Calculated properties

Q: What does r2SCAN+rVV10 give for hexagonal Ba₅As₃ (101̄1) in No. 193 (terminated by Ba over As)?
A: The γ_surf is 0.6 J/m2.

Task: estimate the r2SCAN+rVV10 result for the (101) surface of YAsTe in Pnma (ending in YTe over Te).
Answer: γ_surf 0.8 J/m2